First-principles data

BaIrAs2 (barium iridium arsenide) (Cmcm, No. 63) was studied in DFT-r2SCAN, where its Ba 5p orbital occupancy per atom equals 6.0, its barium 5p band centre (filled states only, Fermi level at zero) equals -13.25 eV, its Ir 5d orbital occupancy per atom equals 8.1, its iridium 5d band centre (filled states only, Fermi level at zero) equals -2.97 eV, its As 4s orbital occupancy per atom equals 1.7 and its arsenic 4s band centre (filled states only, Fermi level at zero) equals -11.23 eV.

Mo2TeSeS2 (P3m1, No. 156) was studied in r2SCAN+rVV10, where its Mo 4d orbital occupancy per atom equals 5.2, its molybdenum 4d band centre (filled states only, Fermi level at zero) equals -3.58 eV, its Te 5s orbital occupancy per atom equals 1.8, its tellurium 5s band centre (filled states only, Fermi level at zero) equals -11.62 eV, its Te 5p orbital occupancy per atom equals 4.0 and its tellurium 5p band centre (filled states only, Fermi level at zero) equals -3.59 eV.

Within r2SCAN+rVV10, CrPSe4 (C2/m, No. 12) is found to have a Cr 3d orbital occupancy per atom of 4.8, an occupied Cr 3d band centre relative to the VBM of -2.15 eV, a P 3p orbital occupancy per atom of 2.9, a Se 4p orbital occupancy per atom of 4.4 and an occupied Se 4p band centre relative to the VBM of -2.88 eV.

Within DFT-r2SCAN, Ti4V2In3N3 (titanium vanadium indium nitride) (C2/c, No. 15) is found to have a Ti 3d orbital occupancy per atom of 2.7, a titanium 3d band centre (filled states only, Fermi level at zero) of -2.64 eV, a V 3d orbital occupancy per atom of 3.8, a vanadium 3d band centre (filled states only, Fermi level at zero) of -2.16 eV, an In 5s orbital occupancy per atom of 1.1 and an indium 5s band centre (filled states only, Fermi level at zero) of -6.10 eV.

TlCoNbS3 (thallium cobalt niobium sulfide) (P2_1/m, No. 11) was studied in DFT-r2SCAN, where its Tl 6s orbital occupancy per atom equals 1.8, its occupied Tl 6s band centre relative to the VBM equals -5.48 eV, its Tl 6p orbital occupancy per atom equals 0.9, its Co 3d orbital occupancy per atom equals 7.7, its occupied Co 3d band centre relative to the VBM equals -2.40 eV and its Nb 4d orbital occupancy per atom equals 4.0.

Within DFT-r2SCAN, CuIn2AsS2 (I-4m2, No. 119) is found to have a Cu 3d orbital occupancy per atom of 9.8, a copper 3d band centre (filled states only, Fermi level at zero) of -1.61 eV, an In 5s orbital occupancy per atom of 1.0, an indium 5s band centre (filled states only, Fermi level at zero) of -6.72 eV, an In 5p orbital occupancy per atom of 1.6 and an As 4s orbital occupancy per atom of 1.5.

RaYCuFeO5 (P4mm, No. 99) was studied in r2SCAN+U, where its Y 4d orbital occupancy per atom equals 1.2, its occupied Y 4d band centre relative to the VBM equals -3.25 eV, its Cu 3d orbital occupancy per atom equals 9.2, its occupied Cu 3d band centre relative to the VBM equals -3.77 eV, its Fe 3d orbital occupancy per atom equals 5.7 and its occupied Fe 3d band centre relative to the VBM equals -5.40 eV.

Rb2KNbOF5 (I4mm) was studied in DFT-r2SCAN, where its Rb 4p orbital occupancy per atom equals 6.0, its occupied Rb 4p band centre relative to the VBM equals -12.63 eV, its K 3p orbital occupancy per atom equals 6.0, its occupied K 3p band centre relative to the VBM equals -14.31 eV, its Nb 4d orbital occupancy per atom equals 2.7 and its occupied Nb 4d band centre relative to the VBM equals -4.99 eV.

Within DFT-r2SCAN, the Mg-In-Ga compound MgIn5Ga (P4/mmm, No. 123) is found to have an In 5s orbital occupancy per atom of 1.2, an indium 5s band centre (filled states only, Fermi level at zero) of -4.94 eV, an In 5p orbital occupancy per atom of 2.0, an indium 5p band centre (filled states only, Fermi level at zero) of -3.44 eV, a Ga 4s orbital occupancy per atom of 1.2 and a gallium 4s band centre (filled states only, Fermi level at zero) of -5.71 eV.

Pt2ZrAl (Pnma) was studied in DFT-r2SCAN, where its Pt 5d orbital occupancy per atom equals 9.0, its platinum 5d band centre (filled states only, Fermi level at zero) equals -3.90 eV, its Zr 4d orbital occupancy per atom equals 2.9, its zirconium 4d band centre (filled states only, Fermi level at zero) equals -2.70 eV, its Al 3p orbital occupancy per atom equals 2.4 and its aluminum 3p band centre (filled states only, Fermi level at zero) equals -3.91 eV.

Within DFT-r2SCAN, the Rh-Pt-Sn compound RhPtSn2 (Pmc2_1, No. 26) is found to have a Rh 4d orbital occupancy per atom of 8.5, a rhodium 4d band centre (filled states only, Fermi level at zero) of -2.56 eV, a Pt 5d orbital occupancy per atom of 9.0, a platinum 5d band centre (filled states only, Fermi level at zero) of -3.69 eV, a Sn 5s orbital occupancy per atom of 1.4 and a tin 5s band centre (filled states only, Fermi level at zero) of -7.77 eV.

Within DFT-r2SCAN, the Mg-In-Ga compound MgIn4Ga (C2/m, No. 12) is found to have an In 5s orbital occupancy per atom of 1.3, an indium 5s band centre (filled states only, Fermi level at zero) of -4.79 eV, an In 5p orbital occupancy per atom of 1.9, an indium 5p band centre (filled states only, Fermi level at zero) of -3.65 eV, a Ga 4s orbital occupancy per atom of 1.4 and a gallium 4s band centre (filled states only, Fermi level at zero) of -5.05 eV.